DFT (r2SCAN) gives CaFePC [P4/nmm, no. 129] a net magnetic moment μ of 0.31 Bohr magnetons per atom.